ScGa(BO3)2 [R-3], temperature: 300 by hybrid DFT (HSE06) => lattice thermal conductivity along the most conductive direction at 300 K from the Boltzmann transport equation with HSE06 14.22 W/m-K, mean lattice contribution to the thermal conductivity at 300 K with all elements monoisotopic (Boltzmann equation, HSE06) 13.78 W/m-K, 4ph share of the total scattering rate of heat-carrying phonons at 300 K (HSE06 phonon BTE) 3.0 %, κ-weighted median phonon MFP (HSE06, BTE, 300 K) 37.1 nm, HSE06 lattice thermal conductivity in the a direction at 300 K from the phonon BTE 14.22 W/m-K, lattice contribution to the thermal conductivity along b at 300 K (Boltzmann transport, HSE06 hybrid functional) 14.22 W/m-K
SnCd4As2Se3 [I-4m2] by DFT (r2SCAN) => calculated density 5.54 g/cm³, signed distance to the hull of all other phases (positive above) 12 meV per atom, cohesive energy E_c 2.61 eV atom⁻¹
Sc4MgB4N3 [P-3m1], spin-orbit: if heavy by DFT (r2SCAN) => r2SCAN electron-phonon resistivity at 300 K in the lowest-resistivity direction, including any SOC correction 22.29 uOhm cm, r2SCAN electrical resistivity anisotropy ratio (max/min, including any SOC correction) 1.72, electrical resistivity due to phonon scattering at 77 K in the Ziman approximation, using r2SCAN with any correction for spin-orbit interaction 0.80 uOhm cm, temperature coefficient of the phonon-limited resistivity at 300 K 0.553 % per K, Drude relaxation time at 300 K (r2SCAN, with any spin-orbit correction) 19.9 fs, Drude plasma energy at the r2SCAN level, with any correction for the spin-orbit interaction 3.08 eV
Sc3Os3Ge2B [P-62m], (0001) surface by DFT (r2SCAN) => surface energy σ 2.2 J/m2
ZnIr5NiLi3 [P1] by DFT (r2SCAN) (remark: the magnetic order is undecided) => net spin moment 0.1 μB/atom
HgMgO2 [R-3m] by hybrid DFT (HSE06) => computed minimum direct band gap 3.63 eV, computed band-gap energy (incl. SOC) 3.03 eV
Hf2Sc4Si6O19N2 [C2/m] by first-order quasi-harmonic phonons in HSE06 (with r2SCAN's k-mesh correction) => mean atomic volume at 300 K from the HSE06 hybrid functional with lattice vibrations included 11.73 Å³ per atom, fraction of the positive contribution to thermal expansion canceled by modes with negative Grüneisen parameters at 300 K (HSE06) 28 %
AlHf2N MAX phase, (10-10) surface plane by DFT (r2SCAN) => work function φ 3.8 eV